According to r²SCAN+U, FeCsO₂ [No. 122] has an energy of formation of -1.78 eV/atom.